With r2SCAN+U, we obtain for lithium cobalt arsenate [Pnma, no. 62] a volume per atom of 11 Å³ per atom.
With r²SCAN, we obtain for S$_{2}$Sc$_{2}$Te [Immm, no. 71] a formation energy of -1.9 eV/atom.
With diffusion Monte Carlo on cohesion (with LDA's fixed nodes, against r2SCAN), we obtain for potassium hydrogen disilicate [C2/m, no. 12] a diffusion Monte Carlo correction to the cohesive energy of -0.02 eV/atom.
With r2SCAN+U, we obtain for Ni2HfO4 [Fd-3m] a K$_{0}$ of 184 GPa.